First-principles data

## W5Mo [P4/mmm]
rev-vdW-DF2 results
average DOS within approximately ±0.4 eV of the Fermi level: 0.498 states/eV per atom

## In4GaAlSb6 [C2]
DFT-HSE06 results
average DOS within approximately ±0.4 eV of the Fermi level: 0.346 states/eV per atom

## δ-Al₃Ni₂, Bi-on-Al substitution (6-fold site), 1 in 18
r2SCAN+SOC results
average DOS within approximately ±0.4 eV of the Fermi level: 0.252 states/eV per atom

## Ag5Al7 [No. 6], point defect C_i^×, 24-atom simulation cell
r2SCAN+D3(BJ) results
average DOS within approximately ±0.4 eV of the Fermi level: 0.271 states/eV per atom